DFT results

HSE gives the (100) surface plane of ZrIr2In [I4/mmm] (film thickness 4.3 Å) (remark: doubtful: it includes the strain energy of another functional's geometry) a surface energy σ of 2.05 J m⁻².
r²SCAN predicts that the (110) surface of NiFe [I41/amd] (9.9 Å film) has a mean nearest-neighbor separation of 2.408 angstrom, a distance between the top and bottom atomic planes of the slab of 8.541 angstrom and a smallest interatomic separation of 2.326 angstrom.